{"formula": "In2BP3", "sg": "I-4m2", "xc": "PBEsol", "bulk modulus K [GPa]": 86}
{"formula": "YLuNi2Sb2", "sg": "P-4m2", "case": "1 + 1 superlattice", "xc": "PBEsol", "bulk modulus K [GPa]": 104}
{"formula": "Ca2LaNbO6", "sg": "R3", "xc": "PBEsol", "bulk modulus K [GPa]": 122}
{"formula": "Hg7S4Se3", "sg": "R3m", "xc": "Stillinger-Weber (force field)", "bulk modulus K [GPa]": 61}
{"formula": "Pt2SiGe", "sg": "Pmc2_1", "xc": "PET-OMAD-S (machine-learned potential)", "bulk modulus K [GPa]": 173}
{"formula": "FeIn3", "sg": "P4_2/mnm", "xc": "PBEsol", "bulk modulus K [GPa]": 88}
{"formula": "W2IrNi", "sg": "Pmm2", "xc": "SOGGA11", "bulk modulus K [GPa]": 282}
{"formula": "CdO", "sg": "P4_2/mnm", "xc": "PET-OMAD-S (machine-learned potential)", "bulk modulus K [GPa]": 91, "experiment": "CdO (Fm-3m): bulk modulus 140 GPa"}
{"formula": "RuPdInGa", "sg": "Pmmm", "xc": "PET-OMAD-S (machine-learned potential)", "bulk modulus K [GPa]": 165}
{"formula": "CaCd2Sb2", "sg": "P-3m1", "xc": "PBEsol", "bulk modulus K [GPa]": 45}
{"formula": "RbNa4AuP2", "sg": "R-3m", "xc": "HSE03", "bulk modulus K [GPa]": 21}
{"formula": "Ca2GaSn", "sg": "P4/mmm", "xc": "PET-OMat-S (machine-learned potential)", "bulk modulus K [GPa]": 36}
{"formula": "Mg2Zn2S3Te", "sg": "R3m", "xc": "PBEsol", "bulk modulus K [GPa]": 57}
{"formula": "Zn2Sc3InO8", "sg": "R-3m", "xc": "PBEsol", "bulk modulus K [GPa]": 158}
{"formula": "LaAuSi", "sg": "Pmmm", "xc": "PET-MAD-S 1.6 (machine-learned potential)", "bulk modulus K [GPa]": 83}
{"formula": "YLuSbTe", "sg": "C2/m", "xc": "PET-OMAD-S (machine-learned potential)", "bulk modulus K [GPa]": 57}
{"formula": "BiTeS", "sg": "C2/m", "xc": "PBEsol", "bulk modulus K [GPa]": 26}
{"formula": "Hf2Ti3VN6", "sg": "P-3m1", "xc": "PET-MAD-S 1.6 (machine-learned potential)", "bulk modulus K [GPa]": 249}
{"formula": "W3Ta", "sg": "Pmm2", "xc": "SevenNet-0 (machine-learned potential)", "bulk modulus K [GPa]": 294}
{"formula": "ZrIn2Ga", "sg": "I4/mmm", "xc": "LDA", "bulk modulus K [GPa]": 103}
{"formula": "HfRuRhAl", "sg": "F-43m", "xc": "PET-OMAD-S (machine-learned potential)", "bulk modulus K [GPa]": 201}
{"formula": "HfTaNbRu3", "sg": "P4mm", "xc": "PBEsol", "bulk modulus K [GPa]": 241}
{"formula": "Mg4CuZn", "sg": "I422", "xc": "PBEsol", "bulk modulus K [GPa]": 55}
{"formula": "LiSr2LaSe4", "sg": "P2/m", "xc": "HISS", "bulk modulus K [GPa]": 46}